Simulation summary

| Formula | Symmetry | Method | Remark | Formation energy referenced to the Fm-3m phases of PtIn2 and PtGa2 [meV/atom] |
|---|---|---|---|---|
| GaInPt | F-43m, No. 216 | LAK | doubtful: it includes the strain energy of another functional's geometry | 56.84 |